Compound  Space group  System  Functional  Remark  Equilibrium activation energy for diffusion by the V vacancy mechanism, relative to its most stable site (V-rich limit) [eV]  Equilibrium E$_a$ for V-vacancy-assisted diffusion from the ground-state site, N-rich [eV]
NV$_2$  P-31m, No. 162  solute Mg atoms, rich limits set by the pure elements or spontaneous vacancies, ignoring other compounds  optB86b-vdW on r2SCAN geometries  the same calculation in r2SCAN missed its lab check  5.32  3.68
NV  P-6m2, No. 187  solute Fe atoms, rich limits set by the pure elements or spontaneous vacancies, ignoring other compounds  RPBE on r2SCAN geometries  the same calculation in r2SCAN missed its lab check  6.16  4.22